We ran r²SCAN on SrMg2As2 (P63/mmc) and found that its modulus of elasticity in shear is 35 GPa and its modulus of elasticity is 85 GPa.